Computed values

Within r²SCAN+rVV10, B1 Ru1 Ta1 (201) [Pmma] is found to have a surface energy of 3.50 J m-2. Ni3 Sb4 Th3 [I-43d] was studied in HSE06+D3, where its V/N equals 20.9 Å³ per atom.